First-principles data

Ga2AlP3 [Cmc21]
functional: optPBE-vdW
mean atomic volume: 21.0 Å^3/atom